DFT results

With DFT-PBEsol, we obtain for Ru diffusion along the Σ5 twist grain boundary on the (001) plane of fcc Ir (remark: the same calculation in r2SCAN missed its lab check) a migration energy of the Ru–vacancy pair on Ir sites along [310] of 1.58 eV, a migration energy of the Ru–vacancy pair on Ir sites along [-130] of 1.61 eV, a migration energy of the Ru interstitial or interstitialcy along [310] of 1.08 eV and a migration energy of the Ru interstitial or interstitialcy along [-130] of 1.08 eV.